Computed values

Formula; Symmetry; System; Theory; Remark; Result
Zr2N2O; I4/mmm; -; DFT-r2SCAN; doubtful; hole mass (harmonic mean over directions) 0.754 m_e
AlIn3PAs3; Pm; P = 3 GPa; LAK; -; hole mass (harmonic mean over directions) 0.205 m_e
Ga6PAs5; P3m1; +2.4% biaxial strain in the (10-10) plane; DFT-r2SCAN; -; "hole mass (harmonic mean over directions) 0.123 m_e; energy relative to the unstrained cell 12.50 meV/atom; mean in-plane stress, positive in tension 3.703 GPa"
K2SeO; P63mc; -; DFT (LDA); -; hole mass (harmonic mean over directions) 1.016 m_e
BST50; P4/mmm; -1.5% (110) biaxial strain, out-of-plane dimension fixed; DFT-PBEsol; -; "hole mass (harmonic mean over directions) 1.102 m_e; energy relative to the unstrained cell 8.523 meV/atom; mean in-plane stress, positive in tension -7.209 GPa"
cubic perovskite sodium niobate; -; -; DFT-PBE; doubtful; hole mass (harmonic mean over directions) 1.650 m_e
1T-HfSe2; P-3m1; +3% biaxial strain in the (0001) plane; DFT (LDA); doubtful: the gap is so narrow that the bands may be inverted; hole mass (harmonic mean over directions) 0.398 m_e
SiPCl; P1; -; PBEsol+D3(BJ); -; hole mass (harmonic mean over directions) 0.369 m_e
hafnium trisulfide; P21/m; +3% (001) biaxial strain; PBE+D3(BJ); doubtful; hole mass (harmonic mean over directions) 1.169 m_e
Ba4InNbO8; C2/m; at 12 GPa; DFT-PBE; doubtful; hole mass (harmonic mean over directions) 1.512 m_e
SrPbZrHfO6; I-4; -; DFT-PBEsol; doubtful; hole mass (harmonic mean over directions) 1.661 m_e
Sn3SiO8; P3m1; -; revPBE; -; hole mass (harmonic mean over directions) 3.083 m_e